Simulation summary

| Formula | System | Functional | Remark | Shortest F-Y bond length between adsorbate and surface [angstrom] | Shortest W-O bond length between adsorbate and surface [angstrom] | Largest change in W-F bond length on adsorption [angstrom] |
|---|---|---|---|---|---|---|
| hydroxylated bixbyite Y$_{2}$O$_{3}$(111) (3.1 bridging OH per nm²) with adsorbed WF$_{6}$ | coverage 0.52 per nm², intact | r²SCAN+rVV10 | a bond of the surface opens | 2.37 | 1.74 | 0.255 |